[r2SCAN ΔSCF on r2SCAN+rVV10 geometries] α-cristobalite SiO2(101) with 4.9 single silanols per nm², O atom (in C4H13N2O3Si; bonded to H and O; accepting an H bond from O, donating an H bond to O) of the adsorbed product of the step O-SiH(NMe2)2* + O3 → O-Si(NMe2)2(OOOH)* (earlier: SiH(NMe2)3 binds at O-H and loses NMe2 as HNMe2), coverage 0.61 per nm² (remark: not checked against measurements; the product may have lower forms; less sure, as electrons probably drifted into a level that the hole pulls down): O 1s core-level shift (CLS) from O bonded to O in the free O₃ molecule = -1.96 eV, screening contribution to the O 1s binding energy shift vs. O bonded to O in gaseous O₃ = -1.40 eV
[RPBE//rev-vdW-DF2] CH₃CHI adsorbed at Ir(111) with 2.5 nm⁻² of pre-adsorbed Me-amd, 1.61 nm² cell, Me-amd: N,N'-dimethylacetamidinate (remark: the same calculation in rev-vdW-DF2 missed its lab check on clean surfaces): formation energy referenced to gas-phase CH₄, HI and H₂ = 2.86 eV
[r2SCAN meta-GGA] ordered Ga₀.₇₅Al₀.₂₅P (P-43m, #215), Mn on the Al site, chemically ordered alloy: shortest Mn–P bond length, q = +1 = 2.32 Å, off-center distance of the Mn dopant, charge state +1 = 0.05 Å, shortest Mn–P bond length, q = 0 = 2.36 Å, off-center distance of the Mn dopant, charge state 0 = 0.00 Å, shortest Mn–P bond length, q = -1 = 2.40 Å, off-center distance of the Mn dopant, charge state -1 = 0.00 Å
[HSE06 hybrid DFT] hafnium oxide (Pca2₁, #29), pair made of Mg on the Hf site and Mg on the Hf site, charge -1, spin 1/2, about C1 symmetry, nucleus: O with 1 O at 1.33 Å, 2 Mg at 2.25 to 2.30 Å and 1 Hf at 2.50 Å, 1.33 Å from the atom with the most spin (remark: this charge is never the stable one; the electron may be partly the host's own; the sign means little, as η is near 1): quadrupolar coupling constant χ of oxygen-17 = 16.1 MHz, asymmetry parameter of the electric-field-gradient (EFG) tensor = 0.90
[PBEsol ΔSCF on r2SCAN+rVV10 geometries] hydroxylated monoclinic ZrO₂(001) surface (7.5 bridging OH/nm²), C atom (in C6H18N3Zr; bonded to 3 H and N; one of 6 alike) of the adsorbed product of the step O-H* + Zr(NMe2)4 → O-Zr(NMe2)3* + HNMe2, adsorbed at a surface density of 0.93 × 10¹⁴ per cm² (remark: its lab check passed, but had no case like this; the product may have lower forms): binding energy Eb of the carbon 1s level with respect to the vacuum level of the surface without adsorbates (calibrated to one measured line) = 290.38 eV
[HSE06 ΔSCF on r2SCAN+rVV10 geometries] bare α-Al2O3(0001), surface Al atom (bonded to 3 O, and to F of the adsorbate; 0.2 Å above the adsorbate-free surface's top heavy atom) beside intact adsorbed CH3F, coverage 0.73 per nm² (remark: its lab check passed, but had no case like this; its calibration, in a metal, may not carry over): binding energy Eb of the aluminum 2p3/2 level with respect to the vacuum level of the surface without adsorbates (calibrated to one measured line) = 78.85 eV
[B3LYP-D4/C-PCM with 12 explicit outer waters] aqueous [Cd(C4H4O6)(OH)(H2O)2]⁻, octahedral, singlet, ligand bound by 2 alcohol OH and 1 carboxyl O, protonated at coordinated alcohol O ×2; ligand, in any protonation state: L-tartrate: Cd–O(ligand carboxyl) bond distance (mean) = 2.349 Å, average bond distance between Cd and the ligand's alcohol OH group = 2.423 Å, mean Cd–O(hydroxido) bond length = 2.178 Å, mean Cd–O(aqua) distance = 2.361 Å, number of H-bonds donated by the solute to the outer waters = 5, hydrogen-bond number NHB (donor: outer waters, acceptor: solute) = 8
[r2SCAN meta-GGA] wurtzite gallium nitride, pair made of interstitial H and Be on the Ga site, net charge 0 e (remark: such values missed their lab check): mean N 1s BE shift vs. defect-free bulk in the initial-state approximation (3 atoms 1.9 Å from the defect centre, lower-valued of 2 groups at this distance) = -0.27 eV, N 1s BE(defective) − BE(pristine), initial state only, single atom, higher-valued of 2 kinds of site at 1.9 Å from the defect centre = 0.37 eV, N 1s XPS binding energy shift from the pristine host (initial-state approximation, one atom 3.5 Å away from the defect center) = -0.04 eV, N 1s XPS binding energy shift from the pristine host (initial-state approximation, one atom 3.8 Å away from the defect center) = -0.06 eV